HSE06 ΔSCF gives an Al atom (bonded to 4 O at 1.74 to 1.85 Å; 2.4 Å from the defect's centre; 5.0 Å into the amorphous Al2O3 from the interface) at an O vacancy with added N (charge 0; spin moment 1 μB; 5.3 Å into the amorphous Al2O3 from the interface) in a stack of a-Al2O3/a-In3GaZn2O8 stack (remark: atoms' shifts narrowly missed their lab check; one small model of the interface; the mean of any spin-split line; the frozen core made Al's shifts 12% off in test molecules) a ΔBE(Al 2p) vs. the interior mean of defect-free amorphous Al2O3 of -0.12 eV.
rev-vdW-DF2//r2SCAN+rVV10 gives the reaction [C2H3O2]* + MoOCl4 → Cl* + [C2H3O2]MoOCl3 at a full inhibitor layer of acetic acid (bound by AcOH + OH* → C2H3O2* + H2O; 3.4 per nm²), less one molecule per cell, on amorphous SiO2 with 4.1 OH/nm² (supercell area of 1.45 nm²) (remark: not checked against measurements; from a constrained structure, not a true saddle; one patch of a glass that a learned potential made; the slab has a lower form) a transition-state energy relative to the separated reactants of 1.06 eV and an activation energy from the adsorbed state of 1.86 eV.
DFT-PBEsol gives orthorhombic Co2MoB4 in Immm, orthorhombic (r2SCAN-relaxed structure, a < b < c) a Fermi velocity averaged over the Fermi surface of 4.48 ×10⁵ m/s.
DFT-HSE06 gives wurtzite-type GaN containing Si at 12.5% of cation sites and charge-balancing cation vacancies at 4.17% of cation sites (zero pressure, one Ga40Si6N48 SQS, single-domain state) (remark: not checked against measurements) a C11 of 354 GPa, a C12 of 126 GPa, a C13 of 92 GPa, a C33 of 381 GPa and a C44 of 98 GPa.
DFT-r2SCAN predicts that an O atom (bonded to 2 In and 1 Ga; 3.49 Å from the defect) at interstitial H (charge -1; as H on metal; nearest metals Zn at 1.5 Å, In at 2.0 Å, In at 3.3 Å, Zn at 3.6 Å and In at 3.7 Å) in a-InGaZnO (In:Ga:Zn = 1:1:2) (remark: such values missed their lab check; a learned potential made the glass; usually not the lowest form at this charge; includes a lasting rearrangement of the glass) has a ¹⁷O quadrupolar coupling constant C_Q of 5.31 MHz and an asymmetry parameter of the nuclear quadrupole interaction of 0.35.
HSE06 on r2SCAN geometries predicts that an In atom (bonded to 5 O; 2.70 Å from the defect) at interstitial H (charge +1; as a hydroxyl; nearest metals In at 2.4 Å, Ga at 2.6 Å, In at 2.7 Å, In at 2.9 Å and Ga at 3.2 Å) in amorphous In-Ga oxide (In:Ga = 3:1) (remark: such values missed their lab check, which had only other elements; a learned potential made the glass) has a ¹¹⁵In C_Q of -375 MHz.
rev-vdW-DF2//r2SCAN+rVV10 predicts that the reaction HfCl4 → HfCl4* (between the inhibitors) at a full inhibitor layer of butanal (bound by butanal → C4H7O* + ½ H2; 5.6 per nm²), less one molecule per cell, on clean (100) surface of TiN (supercell area of 1.78 nm²) (remark: not checked against measurements) has a reaction energy from the separated reactants to the adsorbed products of -1.50 eV.
LAK + a Boltzmann-Landauer line model gives a polycrystalline Al (fcc) line with a 1 nm nonconducting liner (AR = 2 (depth/width), T = 295 K, fully diffuse walls (p = 0), grain size equal to line width) (remark: not checked against measurements; some of the line model's inputs missed their lab checks) a R/L at 8 nm trench width of 1660 Ω/μm, a R/L at 10 nm trench width of 779 Ω/μm, a R/L at 15 nm trench width of 217 Ω/μm, a R/L at 20 nm trench width of 92.9 Ω/μm, a R/L at 50 nm trench width of 7.94 Ω/μm and a R/L at 12 nm trench width of 433 Ω/μm.
PBEsol on r2SCAN+rVV10 geometries predicts that TiO2 in the rutile structure with Y on 2 of the Ti sites and 1 O site left vacant in 8 formula units (lowest arrangement found, (110) film clamped to the lattice of SnO2, space group Imm2, the ideal rutile cell's axes a ≤ b) (remark: not checked against measurements; for one orientation of the dopants) has an average Born effective charge of O along the a axis of -2.62 e, a mean Born effective charge Z*bb of O of -2.62 e and a mean cc component of the Born effective charge tensor of O of -2.99 e.
harmonic transition-state theory on RPBE//rev-vdW-DF2 gives CH3C(C)NCCH* dissociation into CH3C(C)NC* and CH* on the Co/Si-terminated CoSi(100) surface a log10 of the forward rate constant in s⁻¹ at 200 °C of -1.2, a log10 of the forward rate constant in s⁻¹ at 300 °C of 1.4, a log10 of the forward rate constant in s⁻¹ at 400 °C of 3.2 and a log₁₀(k_−1/s⁻¹), reverse step, per site with θ = 1 for each reacting adsorbate, T = 300 °C of 2.8.
PBEsol on r2SCAN+rVV10 geometries predicts that an unsupported 8-cation-layer HfO2 (100) slab cleaved from the tetragonal P42/nmc phase (indexed in a 3.6 × 3.6 × 5.2 Å basis, double-sided H2O adsorption, 3 per side per 37 Å² cell) (remark: the same calculation in r2SCAN+rVV10 missed its lab check; it may have no barrier to the lower form; rough, as the bare film leaves this phase; only metastable) has an E_ads per H2O on the clean slab (negative if exothermic) of -1.187 eV.
r2SCAN+rVV10 predicts that a shorted capacitor of polar (Pca21) Hf0.5Zr0.5O2 (001) between Ni(001) electrodes (8 cation planes thick, ordered alloy, fcc Ni strained to fit the film, abrupt single-domain model, polarization counted from cubic fluorite, planes counted from the interface that the polarization points away from) (remark: not checked against measurements) has a layer-resolved density of states at EF for cation layer 7 of 0.0042 per eV per cation and a layer-resolved density of states at EF for cation layer 8 of 0.070 per eV per cation.
r2SCAN+rVV10 predicts that BF3/Rh(111), clean surface (non-dissociative adsorption, θ = 1.01 nm⁻²) has a shortest nonbonded F···Rh distance between adsorbate F and surface Rh of 3.02 angstrom and a largest Δr(B–F) upon adsorption of 0.006 angstrom.
ωB97M-V//ωB97X-D3(BJ) predicts that gaseous C2H5F (name: fluoroethane) has an AIE of 11.33 eV.
HSE06 ΔSCF predicts that an O atom (bonded to 1 Al at 1.77 Å and 2 Zn at 1.96 to 1.97 Å; 0.6 Å into the ZnO from the interface) in a stack of ZnO(11-20) with an amorphous Al2O3 overlayer (remark: atoms' shifts narrowly missed their lab check; one small model of the interface) has an O 1s XPS peak shift toward higher binding energy from the average position inside the ZnO of 0.00 eV.
ωB97M-V//ωB97X-D3(BJ) gives the gas-phase dissociative electron attachment e⁻ + Si(allyl)H3 → SiH3⁻ + allyl (remark: not checked against measurements) a thermochemical reaction threshold ΔE(0 K) of 1.65 eV.
rev-vdW-DF2//r2SCAN+rVV10 predicts that Si(111) terminated with 1 ML H (one per top Si atom) and loaded with 3.5 HCl/nm² (cell area 1.15 nm²) (remark: a rebuilt layer, which a real surface needn't reach; r2SCAN+rVV10 missed its lab check on level shifts) has a surface-modification-induced change in vacuum level relative to the electrostatic potential at the slab center of 0.43 eV.
PBEsol + dilute-defect thermodynamics with r2SCAN vibrations predicts that antisite calcium on the silicon sublattice in rhombohedral CaSi2 in R-3m, rhombohedral (site with 6 equivalent positions and 3m symmetry, lowest-energy form identified) (remark: not checked against measurements) has a lg cd at thermal equilibrium, 400 °C, stoichiometric material, cd per lattice site of -28.3, a lg cd at thermal equilibrium, 400 °C, +0.2 at.% Ca off stoichiometry, cd per lattice site of -13.5 and a lg cd at thermal equilibrium, 400 °C, +0.2 at.% Si off stoichiometry, cd per lattice site of -33.8.
B2GP-PLYP-D3(BJ)//ωB97X-D3(BJ) predicts that the gas-phase dissociation SnMeEt → SnEt + CH3 (remark: not checked against measurements) has a BDE at 0 K of 2.32 eV.
harmonic transition-state theory on r2SCAN+rVV10//rev-vdW-DF2 gives breakdown of Ru(PF3)3 already adsorbed on ruthenium (0001) into Ru(PF3)2* and PF3* (remark: the same calculation in rev-vdW-DF2 missed its lab check on barriers; an earlier saddle may be higher) a log10 of the forward rate constant in s⁻¹ at 200 °C of 8.6, a log10 of the forward rate constant in s⁻¹ at 300 °C of 9.3, a log10 of the forward rate constant in s⁻¹ at 400 °C of 9.7 and a log₁₀(k_−1/s⁻¹), reverse step, per site with θ = 1 for each reacting adsorbate, T = 300 °C of 6.5.
r2SCAN molecular dynamics predicts that one impact of a neutral 14.3 eV Xe atom on pristine Pt(111) (approach at 45° from perpendicular, extrapolated incoming path passing two first-layer Pt atoms at 1.59 and 1.69 Å, target temperature 0 K) (remark: not checked against measurements; one trajectory, not a mean) has a final kinetic energy of the scattered Xe atom of 8.24 eV, an energy ratio E1/E0 of the scattered Xe projectile of 57.6 %, a polar exit angle θf of scattered Xe, measured from the normal of 53 deg and an angle through which the reflected Xe projectile is deflected from its original direction of 82 deg.
DFT-PBEsol predicts that Al-doped antipolar orthorhombic Pbca ZrO2 with 6.25% Al on the cation sites and 1.56% charge-compensating O vacancies on the O sites (Zr30Al2O63 SQS supercell, one configuration, matched to the polar phase's (001) plane at 0% biaxial strain, own lowest-energy orientation) (remark: not checked against measurements) has a relative energy (polar Pca2_1 film = 0) of 8.4 meV per formula unit.
ωB97M-V//ωB97X-D3(BJ) gives the gas-phase dissociation GaClI⁻ → GaCl⁻ + I (remark: not checked against measurements) an E_diss at 0 K of 3.77 eV.
DFT-r2SCAN gives a Ga atom (bonded to 5 O; to 4 O without the defect; 2.54 Å from the defect) at interstitial H (charge -1; as a hydroxyl; nearest metals Ga at 2.5 Å, In at 2.6 Å, In at 2.9 Å, Ga at 2.9 Å and In at 3.0 Å) in low-density a-InGaZnO4 (ρ = 5.24 g/cm³) (remark: such values missed their lab check; a learned potential made the glass; metals trap two of the electrons, and in HSE06 such forms are almost never as stable as charge +1; includes a lasting rearrangement of the glass; the sign means little, as η is near 1) a nuclear quadrupole coupling constant C_Q of ⁷¹Ga of 19.9 MHz and an asymmetry parameter of the nuclear quadrupole interaction of 0.95.